First-principles data

Q: What does DFT-HSE06 give for RuB2 in Pmmn (+0.75% shear strain between [001] and [100])?
A: The frequency of the lowest Γ-point optical mode (negative values denote imaginary frequencies) is 151.5 cm⁻¹.

Q: What does PET-OMAD-S (machine-learned potential) give for Hf4CuGeC2 in P-6m2, hexagonal?
A: The elastic modulus C44 is 66.96 GPa and the VRH Poisson's ratio is 0.284.

Task: estimate the MACE-MPA-0 (machine-learned potential) result for Cu2HgGeS2Te2 in C2.
Answer: bulk modulus K 46 GPa

Task: estimate the SevenNet-0 (machine-learned potential) result for Zn3HgS2Se2 in R3m, rhombohedral.
Answer: frequency of the lowest Γ-point optical mode (negative values denote imaginary frequencies) 32.34 cm⁻¹

Task: estimate the DFT-r2SCAN result for ordered Ge0.25Si0.75 in C2/m, monoclinic.
Answer: average of the 4 shortest interatomic distances from the Ge site 2.404 Å

Q: What does DFT-r2SCAN give for BaSr3Pd in Pm-3m, cubic?
A: The bulk modulus K is 19 GPa.

Q: What does DFT-PBEsol give for Ta2CrIr in P4/mmm?
A: The elastic Debye temperature θ_D is 271.8 K.

Q: What does DFT-r2SCAN give for Ba3SSe2 in Immm, orthorhombic?
A: The heat of formation is -2.40 eV per atom.

Task: estimate the SevenNet-0 (machine-learned potential) result for Cs2YbCl4 in I4/mmm (at 3 GPa).
Answer: mean atomic volume 32.4 Å3/atom

Task: estimate the DFT-HSE06 result for K2NaBi in P63/mmc (-3% biaxial strain in the (0001) plane).
Answer: mean atomic volume 38.1 Å3/atom

Task: estimate the rVV10 result for Sn4Se3S3 in P2/m.
Answer: computed band-gap energy 0.00 eV

Q: What does r2SCAN+D3(BJ) give for FeAs2O in Pmc21, orthorhombic (-3.6% uniaxial strain along [100])?
A: The maximum distance from O to its first-shell neighbors is 1.910 Å and the average lateral strain is 1.200 %.

Q: What does DFT-PBEsol give for ordered Mg0.25Hg0.75Te in P-43m, cubic?
A: The highest Gamma-point phonon wavenumber of the calculated cell is 240.6 cm⁻¹.

Q: What does optB88-vdW give for Au2Al in P-62m, hexagonal?
A: The mean atomic volume is 17.1 Å3/atom.

Q: What does DFT-HSE06 give for ScPtGa in P-6m2, hexagonal?
A: The computed band-gap energy is 0.00 eV.

Task: estimate the r2SCAN0+SOC result for Hg4S3Se in P3m1.
Answer: computed band-gap energy 0.79 eV

Q: What does AM05 give for Ba2AgAuO4 in C2/m, monoclinic?
A: The effective mass of electrons is 0.67 m_e.

Q: What does DFT-PBEsol give for BeZn2SeTe2 in P63mc, hexagonal (on the lattice of BeZn2STe2)?
A: The frequency of the lowest Γ-point optical mode (negative values denote imaginary frequencies) is 27.19 cm⁻¹.

Q: What does rVV10 give for 3R graphite (carbon) (-2% uniaxial strain along [11-20]) (remark: without LO-TO splitting)?
A: The highest-frequency Γ mode without LO–TO splitting is 1605 cm⁻¹.
Measurements on unstrained C (diamond, Fd-3m) find a highest zone-centre phonon of 1331 cm⁻¹ (Raman).

Q: What does DFT-r2SCAN give for K2Na2TiTe4 in C222, orthorhombic (-2% biaxial strain in the (100) plane)?
A: The frequency of the lowest Γ-point optical mode (negative values denote imaginary frequencies) is -25.81 cm⁻¹.

Task: estimate the PBEsol+SOC result for MoCo5RhGa in Pmmm, orthorhombic.
Answer: net spin moment 0.46 Bohr magnetons per atom

Task: estimate the DFT-r2SCAN result for L12 TiPd3 (-3% uniaxial strain along [111]).
Answer: total energy per atom referenced to zero strain 13.05 meV atom⁻¹ and longitudinal stress in uniaxial tension (+) or compression (−) -9.540 GPa

Q: What does DFT (LDA) give for ordered In0.5Al0.5P in I-42d, tetragonal?
A: The computed band-gap energy is 1.55 eV.
In experiments on In0.5Al0.5P (alloy, F-43m), the smallest direct gap is 2.61 eV (film, 6e+17 carriers per cm³, p-type cladding layer in laser structure, photoreflectance).

Task: estimate the DFT-PBEsol result for ordered CuS0.5Te0.5 in P-4m2, tetragonal (+0.8% biaxial strain in the (100) plane).
Answer: bulk resistivity at room temperature 26.1 micro-ohm cm

Q: What does DFT-HSE06 give for NbTiN in P31m?
A: The DOS within ~0.2 eV of E_F is 0.251 states/eV per atom.

Q: What does SOGGA give for CuSi2P3 in Imm2?
A: The mean atomic volume is 17.5 Å3/atom.

Q: What does DFT (LDA) give for BiSF in P63mc?
A: The computed minimum direct band gap is 1.847 eV.

Task: estimate the DFT (LDA) result for Ta3NbCo4Ge4 in P-43m, cubic.
Answer: isotropic aggregate V_S 3.222 km s⁻¹ and elastic Debye temperature θ_D 436.9 K

Q: What does r2SCAN+SOC give for Ag2AlSn in P4/mmm, tetragonal?
A: The DOS within ~0.2 eV of E_F is 0.294 states/eV per atom.

Task: estimate the DFT-PBEsol result for AgBSe2 in Cc.
Answer: static dielectric constant κ 10.3

Task: estimate the DFT-r2SCAN result for TiAgZnAl in Pmmm, orthorhombic.
Answer: heat of formation -0.18 eV per atom

Q: What does DFT-r2SCAN give for ordered Cd0.2Zn0.8Te in R3m, rhombohedral?
A: The effective mass of electrons is 0.11 m_e.